Computed values

O vacancy near the amorphous Y2O3/amorphous SiO2 interface, 1.3 Å into the amorphous Y2O3 from interface 1, at a site bonded to 4 Y by r2SCAN (remark: one site in one model; shallow levels aren't counted; a lower structure may be missing) -> lowest-formation-energy charge state with the Fermi level at the valence band edge of amorphous Y2O3 2 e, q(EF = E_CBM), a-Y2O3 0.00 e